According to DFT (r2SCAN), the 197Au Mössbauer spectrum of Y2CoAuC [P4/mmm] has a quadrupole splitting ΔE<sub>Q</sub> of Au of -0.10 mm/s.
At the DFT (r2SCAN) level, the 197Au Mössbauer spectrum of AuIrSe2 [R-3m] shows a quadrupole splitting ΔE<sub>Q</sub> of Au of -4.52 mm/s, a principal EFG component V<sub>zz</sub> at the Au site of -42.6 ×10²¹ V/m² and a η<sub>Q</sub>(Au) of 0.00.
At the DFT (r2SCAN) level, the 197Au Mössbauer spectrum of Al<sub>9</sub>Au<sub>2</sub>Ba<sub>3</sub> [Immm, No. 71] shows a quadrupole splitting ΔE<sub>Q</sub> of Au of 1.80 mm/s, a principal EFG component V<sub>zz</sub> at the Au site of 16.8 ×10²¹ V/m² and a η<sub>Q</sub>(Au) of 0.26.
According to DFT (r2SCAN), the 193Ir Mössbauer spectrum of ScTiNiIr [F-43m] has a quadrupole splitting ΔE<sub>Q</sub> of Ir of 0.03 mm/s, a principal EFG component V<sub>zz</sub> at the Ir site of 0.176 ×10²¹ V/m² and a η<sub>Q</sub>(Ir) of 0.00.
At the DFT (r2SCAN) level, the 193Ir Mössbauer spectrum of AlCaGaIr [C2/m, No. 12] shows a quadrupole splitting ΔE<sub>Q</sub> of Ir of 2.13 mm/s, a principal EFG component V<sub>zz</sub> at the Ir site of 13.7 ×10²¹ V/m² and a η<sub>Q</sub>(Ir) of 0.28.
According to DFT (r2SCAN), the 193Ir Mössbauer spectrum of Al<sub>6</sub>Cu<sub>5</sub>Ir [Immm, No. 71] has a quadrupole splitting ΔE<sub>Q</sub> of Ir of -0.76 mm/s, a principal EFG component V<sub>zz</sub> at the Ir site of -4.61 ×10²¹ V/m² and a η<sub>Q</sub>(Ir) of 0.68.
At the r2SCAN+rVV10 level, the 197Au Mössbauer spectrum of Pt3AuBi8 [R-3] shows a quadrupole splitting ΔE<sub>Q</sub> of Au of 0.08 mm/s, a principal EFG component V<sub>zz</sub> at the Au site of 0.79 ×10²¹ V/m² and a η<sub>Q</sub>(Au) of 0.00.
At the r2SCAN+rVV10 level, the 197Au Mössbauer spectrum of AuCl<sub>6</sub>HRb<sub>2</sub> [I4/mmm, No. 139] shows a quadrupole splitting ΔE<sub>Q</sub> of Au of -0.38 mm/s, a principal EFG component V<sub>zz</sub> at the Au site of -3.62 ×10²¹ V/m² and a η<sub>Q</sub>(Au) of 0.00.
At the DFT (r2SCAN) level, the 197Au Mössbauer spectrum of Au<sub>2</sub>Mg<sub>2</sub>Pd [C2/m, No. 12] shows a quadrupole splitting ΔE<sub>Q</sub> of Au of -0.56 mm/s, a principal EFG component V<sub>zz</sub> at the Au site of -5.32 ×10²¹ V/m² and a η<sub>Q</sub>(Au) of 0.05.
At the DFT (r2SCAN) level, the 193Ir Mössbauer spectrum of Nb2IrPd2 [Immm] shows a quadrupole splitting ΔE<sub>Q</sub> of Ir of 1.62 mm/s, a principal EFG component V<sub>zz</sub> at the Ir site of 9.22 ×10²¹ V/m² and a η<sub>Q</sub>(Ir) of 0.94.
At the DFT (r2SCAN) level, the 197Au Mössbauer spectrum of AuRh<sub>2</sub>Zn<sub>8</sub> [C2/m, No. 12] shows a quadrupole splitting ΔE<sub>Q</sub> of Au of -1.08 mm/s, a principal EFG component V<sub>zz</sub> at the Au site of -10.0 ×10²¹ V/m² and a η<sub>Q</sub>(Au) of 0.30.
According to DFT (r2SCAN), the 193Ir Mössbauer spectrum of IrIn2Sn [Cmcm] has a quadrupole splitting ΔE<sub>Q</sub> of Ir of 1.24 mm/s, a principal EFG component V<sub>zz</sub> at the Ir site of 7.30 ×10²¹ V/m² and a η<sub>Q</sub>(Ir) of 0.81.
At the DFT (r2SCAN) level, the 197Au Mössbauer spectrum of Au<sub>2</sub>CNTi<sub>4</sub> [P-3m1, No. 164] shows a quadrupole splitting ΔE<sub>Q</sub> of Au of -3.90 mm/s, a principal EFG component V<sub>zz</sub> at the Au site of -36.7 ×10²¹ V/m² and a η<sub>Q</sub>(Au) of 0.00.
According to DFT (r2SCAN), the 193Ir Mössbauer spectrum of Eu<sub>3</sub>Ge<sub>4</sub>Ir<sub>4</sub> [I-43m, No. 217] has a quadrupole splitting ΔE<sub>Q</sub> of Ir of -0.55 mm/s, a principal EFG component V<sub>zz</sub> at the Ir site of -3.56 ×10²¹ V/m² and a η<sub>Q</sub>(Ir) of 0.08.
According to DFT (r2SCAN), the 197Au Mössbauer spectrum of AuIrMg<sub>2</sub> [P4/mmm, No. 123] has a quadrupole splitting ΔE<sub>Q</sub> of Au of -2.59 mm/s, a principal EFG component V<sub>zz</sub> at the Au site of -24.4 ×10²¹ V/m² and a η<sub>Q</sub>(Au) of 0.00.
At the DFT (r2SCAN) level, the 197Au Mössbauer spectrum of Ba8Pt4Au [Cm] shows a quadrupole splitting ΔE<sub>Q</sub> of Au of -0.55 mm/s, a principal EFG component V<sub>zz</sub> at the Au site of -4.90 ×10²¹ V/m² and a η<sub>Q</sub>(Au) of 0.57.